formula & method & Ev(BaO) - Ev(TiO2) [eV] & Ec(BaO) - Ec(TiO2) [eV] \\
\hline
Fm-3m BaO(100) on I41/amd TiO2(112) & r²SCAN+rVV10 with HSE06 band edges & 2.97 & 2.61 \\